Calculated properties

[DFT (r2SCAN)] WOBr4 (space group I4, No. 79): theoretical E_g = 1.28 eV
[hybrid DFT (HSE06)] In3Al3N5Sb (space group P3m1): theoretical E_g = 0.00 eV
[HSE12s] HfZr6In (space group Amm2, No. 38), ε_[001] = +0.8%, uniaxial: theoretical E_g = 0.00 eV
[HSE06+D3] Hf2SnS2Se4 (space group P3m1): theoretical E_g = 1.07 eV